Computed values

crystal, symmetry, system, method, result
V6CN5, "P2/m, no. 10", -, r²SCAN, mean bond length between the V site and its 6 nearest neighbours 2.058 Å
PdAuSn8, C222, at 2 GPa, PBE, a 6.553 Å; lattice constant b 11.66 Å; c 6.486 Å; ρ_calc 8.399 g/cm^3; average nearest-neighbor distance 2.820 Å; shortest bond length from Au to its first coordination sphere 2.882 Å
HfGe2SiO8, "Pm, no. 6", -, r2SCANh, computed energy gap 3.4 eV
Na2ZrWS4, P-6m2, "+1.5% biaxial strain in the (11-20) plane, other dimensions held", PBEsol, D(E) averaged from about 0.2 eV below to about 0.2 eV above E_F 0.698 states/eV per atom